Y3Al5O12 garnet, S at the O position | r2SCAN | net atomic charge of S from Bader analysis, defect charge state +6 2.61 e | net atomic charge of S from Bader analysis, defect charge state +4 1.07 e | net atomic charge of S from Bader analysis, defect charge state +2 -0.37 e | net atomic charge of S from Bader analysis, defect charge state 0 -1.50 e
rutile (TiO2), S at the O position | r2SCAN | net atomic charge of S from Bader analysis, defect charge state +6 2.63 e | net atomic charge of S from Bader analysis, defect charge state 0 -0.85 e
BN in F-43m, S on N's site | r2SCAN | net atomic charge of S from Bader analysis, defect charge state +1 -1.47 e